| formula | space group | case | theory | remark | relaxation volume (charge +2, Fermi level at the valence band top) [Å³] | relaxation volume (charge +2, Fermi level at the conduction band bottom) [Å³] | slope of the formation energy with tensile biaxial strain in the (001) plane (charge +2, Fermi level at the valence band top) [meV/%] | slope of the formation energy with tensile strain under uniaxial stress along [100] (charge +2, Fermi level at the valence band top) [meV/%] |
|---|---|---|---|---|---|---|---|---|
| 4H-SiC | P6_3mc, #186 | S substituting for Si, in its lowest form at each charge | DD-r²SCAN | not checked against measurements | -3.3 | -2.3 | 16 | 6 |